Computed values

A surface Mo atom (bonded to 10 Mo, and to Cl of the adsorbate; level with the adsorbate-free surface's top heavy atom; one of 7 alike) beside the adsorbed product of the step TiCl3* → TiCl2* + Cl* (earlier: TiCl4 dissociates at its bond to Cl) on clean (110) surface of molybdenum (coverage 0.89 per nm²) was studied in r2SCAN ΔSCF on r2SCAN+rVV10 geometries (remark: its lab check passed, but had no case like this; the product may have lower forms), where its Fermi-referenced Mo 3d5/2 XPS binding energy calibrated to a single measured peak equals 227.71 eV, its ΔE<sub>B</sub>(Mo 3d5/2) relative to the substrate line equals -0.19 eV, its Mo 3d5/2 BE shift from the substrate line (initial-state part only) equals -0.03 eV and its core-hole screening contribution to the Mo 3d5/2 BE shift relative to the substrate signal equals -0.16 eV.